First-principles data

Formula, Symmetry, System, Method, Lowest q = 0 optical phonon frequency ν_opt (minus sign if imaginary) [1/cm]
Ti5AlC2, "P-6m2, No. 187", -, PET-OMAD-S (machine-learned potential), 75.23
Ga2AlB3N2P4, "Cm, No. 8", +1.5% biaxial strain parallel to (001), PET-OMAD-S (machine-learned potential), 100.7